Simulation summary

1. Ti4MoGa (P4/mcc): PBEsol bulk modulus 132 GPa
2. VFeCoNi (Pmmm): SevenNet-l3i5 (machine-learned potential) bulk modulus 229 GPa
3. Al7P5Sb2 (R3m): SevenNet-0 (machine-learned potential) bulk modulus 72 GPa
4. Pb2SSe (R3m): rVV10 bulk modulus 36 GPa
5. CdZnSe2 (P4/mmm): PBEsol bulk modulus 76 GPa
6. BaNiGe2 (Cmcm): SevenNet-l3i5 (machine-learned potential) bulk modulus 57 GPa
7. CdZn3O4 (R-3m): SevenNet-0+D3(BJ) (machine-learned potential) bulk modulus 176 GPa
8. CaCu4Sb2 (P4_2/mnm): PET-MAD-S 1.6 (machine-learned potential) bulk modulus 79 GPa
9. TiMnIrSn (F-43m): PBEsol bulk modulus 221 GPa
10. Ag4Au5Cu (P2/m): PET-OMat-S (machine-learned potential) bulk modulus 112 GPa
11. Ti2MoPt (P4/mmm): MACE-MPA-0 (machine-learned potential) bulk modulus 176 GPa
12. CoCu6 (R-3m): MACE-MPA-0 (machine-learned potential) bulk modulus 136 GPa
13. SiGe (P6_3mc): HSE06 bulk modulus 85 GPa
14. Pt2Zn (P6_3/mmc): PBEsol bulk modulus 221 GPa
15. LaY2Co4In2 (C2/m): SevenNet-l3i5 (machine-learned potential) bulk modulus 79 GPa
16. Na2YLaO4 (P2/m): MACE-MPA-0 (machine-learned potential) bulk modulus 69 GPa